Simulation summary

With hybrid DFT (HSE06), we obtain for Ag3GeCl2F6 (C2/m) a sizes of the largest moments within atomic spheres (Ag) of 0.38 μB and a sizes of the largest moments within atomic spheres (Cl) of 0.13 μB.
With hybrid DFT (HSE06), we obtain for CrRhAsO6 (#163) a sizes of the largest moments within atomic spheres (Cr) of 2.30 μB and a sizes of the largest moments within atomic spheres (Rh) of 0.43 μB.